Calculated properties

r²SCAN+rVV10 run on La3As2Se [P-3m1] finished: electrons per atom (filled shells, La 5d) = 2.0, electrons per atom (filled shells, La 4f) = 0.2, band centre from the Fermi level (filled shells, La 4f) = -2.28 eV, electrons per atom (filled shells, As 4s) = 1.5, band centre from the Fermi level (filled shells, As 4s) = -10.42 eV, electrons per atom (filled shells, As 4p) = 3.8
r²SCAN run on Sc4Nb2Ga3C3 [C2/c] finished: electrons per atom (filled shells, Sc 3d) = 1.7, band centre from the Fermi level (filled shells, Sc 3d) = -2.14 eV, electrons per atom (filled shells, Nb 4d) = 4.0, electrons per atom (filled shells, Ga 4s) = 1.2, band centre from the Fermi level (filled shells, Ga 4s) = -5.91 eV, electrons per atom (filled shells, Ga 4p) = 2.3
r²SCAN+rVV10 run on ordered K1.5Na0.5AgAs [Pm] finished: electrons per atom (filled shells, As 4p) = 4.5, band centre from the valence band top (filled shells, As 4p) = -1.10 eV
r²SCAN run on Y3Co2Ga9 [Immm] finished: electrons per atom (filled shells, Ga 4p) = 2.2, band centre from the Fermi level (filled shells, Ga 4p) = -3.63 eV
r²SCAN+U run on Ba2LaMoO6 [C2/m] finished: electrons per atom (filled shells, Ba 5p) = 5.9, band centre from the valence band top (filled shells, Ba 5p) = -12.36 eV, electrons per atom (filled shells, La 5d) = 1.2, band centre from the valence band top (filled shells, La 5d) = -3.65 eV, electrons per atom (filled shells, La 4f) = 0.3, band centre from the valence band top (filled shells, La 4f) = -2.73 eV
r²SCAN run on LaAu6Zn6 [Immm] finished: electrons per atom (filled shells, La 5d) = 2.7, band centre from the Fermi level (filled shells, La 5d) = -3.16 eV, electrons per atom (filled shells, La 4f) = 0.2, band centre from the Fermi level (filled shells, La 4f) = -2.63 eV, electrons per atom (filled shells, Au 5d) = 9.7, band centre from the Fermi level (filled shells, Au 5d) = -4.84 eV
r²SCAN+rVV10 run on SbAsS3 [Pnma] finished: electrons per atom (filled shells, S 3p) = 4.5, band centre from the valence band top (filled shells, S 3p) = -2.78 eV
r²SCAN+rVV10 run on CsHgSbTe3 [Cmc21] finished: electrons per atom (filled shells, Cs 5p) = 6.0, band centre from the valence band top (filled shells, Cs 5p) = -8.75 eV, electrons per atom (filled shells, Hg 5d) = 10, band centre from the valence band top (filled shells, Hg 5d) = -6.91 eV, electrons per atom (filled shells, Sb 5s) = 1.9, band centre from the valence band top (filled shells, Sb 5s) = -8.64 eV
r²SCAN+rVV10 run on CsYAs2S7 [C2] finished: electrons per atom (filled shells, Cs 5p) = 6.0, band centre from the valence band top (filled shells, Cs 5p) = -7.11 eV, electrons per atom (filled shells, Y 4d) = 1.7, electrons per atom (filled shells, As 4s) = 1.4, band centre from the valence band top (filled shells, As 4s) = -12.72 eV, electrons per atom (filled shells, As 4p) = 2.7
r²SCAN+rVV10 run on RbKTl2Te2 [P-3m1] finished: electrons per atom (filled shells, Tl 6p) = 1.3, electrons per atom (filled shells, Te 5s) = 1.8, band centre from the valence band top (filled shells, Te 5s) = -10.30 eV, electrons per atom (filled shells, Te 5p) = 4.7, band centre from the valence band top (filled shells, Te 5p) = -1.69 eV
r²SCAN run on La5Ge3Se [P6_3/mcm] finished: electrons per atom (filled shells, La 5d) = 2.0, band centre from the Fermi level (filled shells, La 5d) = -2.14 eV, electrons per atom (filled shells, La 4f) = 0.2, band centre from the Fermi level (filled shells, La 4f) = -1.50 eV, electrons per atom (filled shells, Ge 4s) = 1.4, band centre from the Fermi level (filled shells, Ge 4s) = -7.73 eV
r²SCAN run on NiRh4ZnIn2 [P4/mmm] finished: electrons per atom (filled shells, In 5s) = 1.1, band centre from the Fermi level (filled shells, In 5s) = -6.57 eV, electrons per atom (filled shells, In 5p) = 2.2, band centre from the Fermi level (filled shells, In 5p) = -3.75 eV